Formula	Symmetry	Functional	Remark	Maximum spin polarization of the current over all directions [%]	Largest altermagnetic band splitting [eV]	avg. altermagnetic splitting ΔE_avg [eV]
YCu3Cr4O12	Im-3, #204	r²SCAN+U	not an altermagnet	0.00	0.00	0.000